Calculated properties

- TaTl2SCl5 (I4mm): BLYP (remark: doubtful) electron effective mass m* 1.80 m0
- C10H4N2S2 (P-1), +1% biaxial (010) strain at constant perpendicular cell length: DFT-LDA electron effective mass m* 2.41 m0
- ScAgSe2 (P-3m1), +2.25% biaxial strain in the (10-10) plane: mBJ electron effective mass m* 0.62 m0
- HgZn2Se2Te (Cm): GGA-PBEsol (remark: doubtful: the gap is so narrow that the bands may be inverted) electron effective mass m* 0.03 m0
- MoSr2CdO5 (Immm): r2SCAN meta-GGA electron effective mass m* 1.23 m0
- HgO (P3221), +1% uniaxial strain along [11-20]: DFT-LDA electron effective mass m* 1.99 m0
- Mg3Sn2S4Se (R3m): GGA-PBEsol electron effective mass m* 0.66 m0
- CB4Cl6O (R3m): GLLB-SC (remark: doubtful: the result may have an error that comes from the set-up or the analysis) electron effective mass m* 3.18 m0
- C4H4N6S5 (P21/c): DFT-LDA electron effective mass m* 4.01 m0
- WTeO6 (Cmmm), ε_biax = -1.6% in the (100) plane: r2SCAN meta-GGA electron effective mass m* 0.41 m0
- PdSnS2Te (C2/m): r2SCAN+rVV10 electron effective mass m* 0.31 m0
- ordered PbS0.25Se0.5Te0.25 (C2/m), ε_biax = +1.5% in the (001) plane: r2SCAN meta-GGA (remark: doubtful) electron effective mass m* 0.16 m0